{"formula": "triclinic Al2BeMgSi2N6", "sg": "P1", "xc": "fully quasi-harmonic phonons in HSE06 (with r2SCAN's k-mesh correction)", "HSE06 fully quasi-harmonic mean linear CTE at 300 K [10⁻⁶/K]": 3.9}